Simulation summary

HSE06 run on chalcopyrite CuGaSe2 (I-42d), Mg on Cu's site (remark: further charges may be stable) finished: (+/0) level relative to the valence band maximum = 1.41 eV, (+/0) level's depth below the conduction band minimum = 0.01 eV